C dangling bond (backed by three C) with added H near the interface of SiO2 on diamond(111), 0.9 Å into the diamond from interface 2 by r2SCAN meta-GGA (remark: one site in one model; this method missed its lab check) → carbon-hydrogen bond length, charge state 0 1.085 Å, harmonic C-H stretching-mode wavenumber (q = 0) 3150 cm^-1, anharmonically corrected C-H stretching frequency, q = 0 3036 cm^-1, harmonic vibrational frequency of the C-D stretch, charge 0 2313 cm^-1, C-D stretch frequency including anharmonicity, defect charge 0 2251 cm^-1